Computed values

[TASK] V_O–H complex near the m-HfO2(001)/a-SiO2 interface, 0.6 Å into the amorphous SiO2 from interface 1 (remark: one site in one model; shallow levels aren't counted; the passivant doesn't stay bonded at the defect; a nearby site is lower; a lower state of another sort isn't counted; includes a wider rearrangement of the stack; its rebonding leaves an atom further out short of a bond): stable charge with the Fermi level at the VBM of monoclinic HfO2 = 3 e, stable charge with the Fermi level at the CBM of monoclinic HfO2 = -1 e